Computed values

Formula & Space group & System & Method & εzz (z normal to the (001) plane) [%] \\
\hline
HfRuCuSi2 & I-4m2 & +0.75% biaxial strain in the (001) plane & r²SCAN & -0.772 \\
Cd2OTe & I-42d, #122 & +3% biaxial strain in the (001) plane & r²SCAN & -4.974 \\
Sr4Sb2O & I4mm & +1.2% biaxial strain in the (001) plane & r²SCAN & -1.041 \\
ordered Ta0.5Nb1.5Se & P4mm, #99 & +3% biaxial strain in the (001) plane & r2SCAN+D3(BJ) & -2.033 \\
V4CrFe & P4/mmm, #123 & +2% biaxial strain in the (001) plane & r²SCAN & -1.432 \\
Al3P2As & I-4m2, #119 & +1.5% biaxial strain in the (001) plane & r²SCAN & -1.480 \\
chalcopyrite CuGaS2 & - & +0.75% biaxial strain in the (001) plane & HSE06 & -0.867 \\
Ta2Co & I4/mcm & -2% biaxial strain in the (001) plane & r²SCAN & 1.546 \\
Rb2CrF5 & P4/mmm, #123 & +3% biaxial strain in the (001) plane & HSE06 & -0.568 \\
Ga2Te3 & I41md & -0.75% biaxial strain in the (001) plane & r²SCAN & 0.336 \\
Zn3S2Te & I-4m2 & +3.6% biaxial strain in the (001) plane & HSE06 & -4.409 \\
MgCdS2 & P-4m2 & -1.2% biaxial strain in the (001) plane & r²SCAN & 1.738 \\
scheelite-type CaMoO4 & I41/a & -2% biaxial strain in the (001) plane & r²SCAN & 1.616 \\
Y2ZrP3 & I4/mmm, #139 & -1% biaxial strain in the (001) plane & r²SCAN & 0.254 \\
YScIn2N4 & I-4m2, #119 & +1.5% biaxial strain in the (001) plane & r²SCAN & -1.207 \\
Ti4RuPd & P4/mmm & -3% biaxial strain in the (001) plane & r²SCAN & 4.016 \\
YVO4 & I4_1/amd, #141 & -1.5% biaxial strain in the (001) plane & r²SCAN & 0.888 \\
Rb2AuH5 & I4mm, #107 & +2.4% biaxial strain in the (001) plane & HSE06 & -1.927 \\
MgLa2SiO6 & I4/m & +2.4% biaxial strain in the (001) plane & r²SCAN & -1.552 \\
MgTaCo2 & P4/mmm, #123 & -0.8% biaxial strain in the (001) plane & r²SCAN & 0.615 \\
ordered Cs0.5Na0.5MgSb0.25As0.75 & I4mm, #107 & -2.4% biaxial strain in the (001) plane & r²SCAN & 1.801 \\
Nb3Au2 & I4/mmm & +1.2% biaxial strain in the (001) plane & r²SCAN & -1.098 \\
GaAs & P4_2/mnm, #136 & +2.4% biaxial strain in the (001) plane & HSE06 & -1.137 \\
RbMgTlF4 & I4mm, #107 & -1.2% biaxial strain in the (001) plane & r²SCAN & 1.076 \\